DFT results

Task: estimate the r²SCAN result for cubic PdIn6Ga2O8 (space group Fm-3m, No. 225).
Answer: mean electron mass 0.19 electron masses

Q: What does r²SCAN give for orthorhombic La3RhAg (space group Cmcm, No. 63)?
A: The states at the Fermi level per eV per atom of its element (La 5d) is 1.33, the states at the Fermi level per eV per atom of its element (La 4f) is 0.12, the states at the Fermi level per eV per atom of its element (Rh 4d) is 0.22 and the states at the Fermi level per eV per atom of its element (Ag 4d) is 0.076.

Q: What does r²SCAN give for Y11Mg9Cu4 (space group Cmmm)?
A: The energy of formation is -0.2 eV per atom.

Q: What does r²SCAN+rVV10 give for La5TeS4 (space group Immm)?
A: The mean Bader basin volume (La) is 23.1 Å³, the mean Bader basin volume (Te) is 38.1 Å³ and the mean Bader basin volume (S) is 28.9 Å³.

Q: What does r²SCAN give for orthorhombic SrLaCuS3 (space group Pnma, No. 62)?
A: The electron mass (along b) is 0.55 m_e, the electron mass (along a) is 1.3 m_e and the electron mass (along c) is 2.2 m_e.

Task: estimate the r²SCAN result for orthorhombic Ac2MgMnS5 (space group Cmc2_1, No. 36).
Answer: largest spin moment within a sphere 4.08 μB and best other order less best altermagnet -51 meV per magnetic atom

Task: estimate the r²SCAN result for Fe3PtAl4 (space group Pmmm).
Answer: volume 13 Å³ per atom

Task: estimate the r²SCAN result for tetragonal Ti2CrAu (space group P4/mmm, No. 123).
Answer: resistivity times mean free path along worst axis 10.3 ×10⁻¹⁶ Ω m² and spin polarisation of current -3 %

Task: estimate the r²SCAN result for rhombohedral YCo3Si7 (space group R-3c, No. 167).
Answer: nearest neighbours (Co–Si) 2.30 Å and nearest neighbours (Y–Co) 2.94 Å

Task: estimate the r²SCAN+rVV10 result for the 193Ir nuclear gamma resonance (NGR) spectrum of monoclinic Ba4IrPt (space group C2/c, No. 15).
Answer: isomer shift against Ir metal (Ir) 2.97 mm/s

Q: What does r²SCAN give for cubic NiCo4S8 (space group F-43m, No. 216)?
A: The nearest neighbours (Ni–S) is 2.16 Å and the nearest neighbours (Co–S) is 2.20 Å.

Task: estimate the r²SCAN result for cubic ScCu4Sn (space group F-43m, No. 216).
Answer: interband ε2 (3 eV) 12 and interband ε2 (5 eV) 7.7

Task: estimate the r²SCAN result for orthorhombic ScAu2In2 (space group Pmmn, No. 59).
Answer: interband ε2 (3 eV) 14 and interband ε2 (5 eV) 5.0

Task: estimate the r²SCAN result for SrNi2AsN (space group Cmcm).
Answer: volume 15 Å³ per atom

Q: What does r²SCAN give for orthorhombic ScVRh2Sb2 (space group Pmn2_1, No. 31)?
A: The hole mass (along a) is 0.52 m_e and the hole mass (along c) is 0.92 m_e.

Task: estimate the r²SCAN result for Ca2Rh4Ge3Sb (space group P-4m2).
Answer: mean Bader basin volume (Ca) 13.6 Å³, mean Bader basin volume (Rh) 21.3 Å³, mean Bader basin volume (Ge) 17.5 Å³ and mean Bader basin volume (Sb) 21.2 Å³